## glassy As2Se3, reaction As-Se + HCl → As-Cl + H-Se of one molecule with one As-Se bond, at a typical As–Se–As linkage of 100°, breaking bond 2.42 Å, target As bonded to 3 Se, leaving Se to 2 As
transition-state theory on r²SCAN+rVV10 results
remark: not checked against measurements; a learned potential made the glass; may be several orders of magnitude too high; a higher saddle may lie on the way; no tunnelling or back reaction
log10(k/s⁻¹) at 25 °C, with the molecule already next to the bond: 6.0
common logarithm of the rate per bond in s⁻¹ at sorption equilibrium with 1 bar of gas at 25 °C: -15.5

## Cl diffusion into the Al-terminated γ-TiAl(110) surface, indices of the four-atom cell, 1.5 Cl atoms/nm², from its most stable site on the surface to that up to 2.15 Å deep
rev-vdW-DF2 + harmonic transition-state theory results
remark: not checked against measurements; the saddle leads to a state with a displaced host atom
decadic logarithm of the 200 °C rate coefficient in s⁻¹: -29.9
decadic logarithm of the 300 °C rate coefficient in s⁻¹: -22.7
decadic logarithm of the 400 °C rate coefficient in s⁻¹: -17.5

## outward diffusion of F at the Si-terminated PtSi(011) surface, axes b < a < c, the most weakly bound atom of an adsorbed layer of 5.1 F atoms/nm² (4 per cell), with the others left on the surface, from its most stable site 2.37 to 4.73 Å deep to that up to 2.37 Å deep
RPBE + harmonic transition-state theory on rescaled rev-vdW-DF2 geometries and vibrations results
remark: not checked against measurements
decadic logarithm of the 200 °C rate coefficient in s⁻¹: -1.3
decadic logarithm of the 300 °C rate coefficient in s⁻¹: 1.1
decadic logarithm of the 400 °C rate coefficient in s⁻¹: 2.9

## glassy Zr2Al2O7, reaction Zr-O + H2 → Zr-H + H-O of one molecule with one Zr-O bond, one representative bond of length 2.21 Å between the attacked Zr (bound to 7 O) and the departing O (bound to 2 Al and 1 Zr, at 97° and 139° to the bond)
transition-state theory on r²SCAN+rVV10 results
remark: not checked against measurements; a learned potential made the glass; may be several orders of magnitude too high; the search is unsure in glasses with a metal; includes the molecule's move from another atom, where it may react more easily; rough, as the saddle's unstable mode wasn't resolved; the attacked bond doesn't fully break; a higher saddle may lie on the way; no tunnelling or back reaction
log10(k/s⁻¹) at 25 °C, with the molecule already next to the bond: -10.2

## inward P diffusion step at the Ti5Si3(0001) surface terminated by Si and Ti, phosphorus at 2.1 atoms per nm², moving from its lowest energy minimum at depths up to 2.15 Å to its lowest at depths of 2.15 to 4.3 Å
BEEF-vdW + harmonic transition-state theory on rescaled rev-vdW-DF2 geometries and vibrations results
remark: not checked against measurements
decadic logarithm of the 200 °C rate coefficient in s⁻¹: -23.5
decadic logarithm of the 300 °C rate coefficient in s⁻¹: -17.1
decadic logarithm of the 400 °C rate coefficient in s⁻¹: -12.7

## inward diffusion of Si at the Al-terminated Al3Ti(110) surface, 1.4 Si atoms/nm², from its most stable site on the surface to that up to 2.15 Å deep
rev-vdW-DF2 + harmonic transition-state theory results
remark: not checked against measurements; metastable, as a structure with a displaced host atom lies lower; a lower minimum on the outer side makes the barrier from there higher; the saddle leads to a state with a displaced host atom
decadic logarithm of the 200 °C rate coefficient in s⁻¹: -4.6
decadic logarithm of the 300 °C rate coefficient in s⁻¹: -1.6
decadic logarithm of the 400 °C rate coefficient in s⁻¹: 0.4

## inward diffusion of Cl at the Al/Sc-terminated Al3Sc(111) surface, 1.1 Cl atoms/nm², from its most stable site on the surface to that 2.15 to 4.3 Å deep
RPBE + harmonic transition-state theory on rescaled rev-vdW-DF2 geometries and vibrations results
remark: not checked against measurements; the saddle leads to a state with a displaced host atom
decadic logarithm of the 200 °C rate coefficient in s⁻¹: -43.8
decadic logarithm of the 300 °C rate coefficient in s⁻¹: -34.1
decadic logarithm of the 400 °C rate coefficient in s⁻¹: -27.3

## outward diffusion of N at the W(100) surface, 1.2 N atoms/nm², from its most stable site up to 2.15 Å deep to that on the surface
RPBE + harmonic transition-state theory on rescaled rev-vdW-DF2 geometries and vibrations results
remark: the same calculation in rev-vdW-DF2 missed its lab check
decadic logarithm of the 200 °C rate coefficient in s⁻¹: -7.8
decadic logarithm of the 300 °C rate coefficient in s⁻¹: -4.2
decadic logarithm of the 400 °C rate coefficient in s⁻¹: -1.6